First-principles data

orthorhombic Au2Ge4Pt2Sr3 in Immm by r2SCAN => atomic volume 22.8 Å^3/atom
AgInP2Se6 in P-31c by HSE06 => computed band gap 1.45 eV
trigonal BiHfPZr in P-3m1 by r2SCAN => reflection dip wavelength λ_dip 460 nm, R at the reflectance dip 44 %
hexagonal W3Zr4 in P6/mmm by r2SCAN => ε″ (interband, 0.5 eV) 72, ε″ (interband, 0.75 eV) 47, ε″ (interband, 1 eV) 45, ε″ (interband, 1.25 eV) 49, ε″ (interband, 1.5 eV) 38, ε″ (interband, 2 eV) 31
Ba3Ga2Si2 in Immm by r2SCAN => NN Ga–Ga separation 2.49 Å, NN Ga–Si separation 2.53 Å, NN Ba–Si separation 3.47 Å, NN Ba–Ga separation 3.48 Å
hexagonal CuHf6In2 in P-62m by r2SCAN => electronic density of states at the Fermi level N(E_F) 0.71 per eV per atom
NH4Ho(SO4)2·H2O in P21/c by r2SCAN => m* of holes at 19° from the normal to (100) 14 m0, hole effective mass along b 21 m0, hole band mass in a direction inclined at 19° to [001] 48 m0
monoclinic C15H15FN2OS in Cc by HSE06 => computed band gap 3.30 eV